Simulation summary

formula & case & theory & remark & segregation energy relative to the most stable bulk Rh site (negative = bound) [eV] \\
\hline
interstitial O atom at the asymmetric Σ75 interface joining (3 4̄ 0) and (2 1̄1 10) faces of fcc Rh grains, 52.2° misorientation & rank 2 among 164 sites, lowest MLIP energy first, solute density 0.92 nm⁻² & RPBE & not checked against measurements; the solute changed the boundary's structure & -1.62 \\